First-principles data

[r²SCAN+U] Mn2FeCrO6 (manganese iron chromium oxide) (Ibca): net magnetic moment μ = 0.20 Bohr magnetons per atom